Calculated properties

Within vdW-DF-C09, Ba2AlTaO6 [P4/mmm] (+2% biaxial strain in the (100) plane) is found to have an effective mass of electrons of 0.41 m_e.
ordered Al0.75In0.25N [Pm-3m] was studied in DFT-LDA, where its effective mass of electrons equals 0.36 m_e.
Within WC, ordered Ga0.75Al0.25P0.875As0.125 [P3m1] (+0.75% biaxial strain in the (0001) plane) is found to have an effective mass of electrons of 0.18 m_e.
Within DFT-LDA, cubic BAs [F-43m] (+3.38% shear strain between [110] and [001]) is found to have an effective mass of electrons of 0.30 m_e.
Within GGA-PBEsol, ordered Ga0.75Al0.25As [Cm] (+1.5% uniaxial strain along [001]) is found to have an effective mass of electrons of 0.05 m_e.
Within optB88-vdW, GaInHgTe4 [Aem2] (remark: doubtful: the gap is so narrow that the bands may be inverted) is found to have an effective mass of electrons of 0.04 m_e.
Al2ScIn3N6 [P31m] was studied in GGA-PBE, where its effective mass of electrons equals 0.19 m_e.
rhombohedral perovskite RbGeI3 (+3% biaxial strain in the (10-10) plane, other dimensions held) was studied in GGA-PBEsol (remark: doubtful: the k-mesh, or the interpolation on it, may be too coarse), where its effective mass of electrons equals 0.16 m_e.